Computed values

compound  space group  functional  absorption of a small sphere in water (400 to 700 nm) [μm²/μm³]  absorption of a small sphere in water (700 to 1350 nm) [μm²/μm³]
YMg14Si  Amm2, No. 38  DFT-r2SCAN  9.3  2.1
Nb11Ru  Immm, No. 71  DFT-r2SCAN  12  3.8
Sr2Pd5Cu2Sb  P4/mbm, No. 127  DFT-r2SCAN  15  3.8
Zr3Al  Pmmn  DFT-r2SCAN  13  4.3
Nb6RhSn  Pm-3  DFT-r2SCAN  11  2.5
ordered NiGe0.75Si0.25  Pm, No. 6  DFT-r2SCAN  14  5.9
CuAu4Si  P4/mmm, No. 123  DFT-r2SCAN  22  1.9
AgAu6Sb  Fmmm  DFT-r2SCAN  18  3.1
δ-NiIn  -  DFT-r2SCAN  18  11
SrAg2InGe  Imm2, No. 44  DFT-r2SCAN  14  7.3
AgAlSbS4  Imma, No. 74  DFT-r2SCAN  4.4  3.3
Sr2Pd3Ga  P63/mmc, No. 194  DFT-r2SCAN  21  6.2
V4ZnAl  P4/mmm, No. 123  DFT-r2SCAN  10  3.7
Ca3AgAl8  R3m, No. 160  DFT-r2SCAN  15  4.2
Ba2Ga5Sn3  P-4m2, No. 115  DFT-r2SCAN  11  4.4
LuRhIn5  P4/mmm, No. 123  DFT-r2SCAN  14  4.8
Sr2PdAu2  C2/m, No. 12  DFT-r2SCAN  25  10
Ca3Hf2ZrAs6  C2/m, No. 12  DFT-r2SCAN  16  3.6
La5Au4Zn  P4/mmm  DFT-r2SCAN  31  6.4
Ca3Ni3Ga  Cmcm, No. 63  DFT-r2SCAN  23  6.6
LaNiRuB2  I-4m2  DFT-r2SCAN  16  6.5
Y2CuZn  P4/mmm, No. 123  DFT-r2SCAN  21  8.2
Ca3Ni4Zn4  I-43m, No. 217  DFT-r2SCAN  27  5.0
Mg2Rh3Bi  P-3m1, No. 164  DFT-r2SCAN  17  5.5
MgPd14Zn  P4/mmm  DFT-r2SCAN  17  3.2
La3YMg4  P4/mmm  DFT-r2SCAN  20  4.7
DyNiGa  Pnma, No. 62  DFT-r2SCAN  19  5.9
CaLaNi6Pt2B2  P6/mmm, No. 191  DFT-r2SCAN  14  6.1
Ba3Cu4Si2  C2/m, No. 12  DFT-r2SCAN  24  6.0
BaMgSnSb2  Cmc21, No. 36  r2SCAN+rVV10  12  3.5
CuMg4O5  I4/mmm, No. 139  r2SCAN+U  4.1  4.1
Zr9Mo4Co  P63/mmc  DFT-r2SCAN  12  3.6